Simulation summary

polar o-phase of ZrO$_2$ (Pca2₁), (101) film at -2% biaxial strain by r2SCAN+rVV10 → mean Zr charge state from Bader partitioning, positive for electron loss 2.69 e, mean O charge state from Bader partitioning, positive for electron loss -1.34 e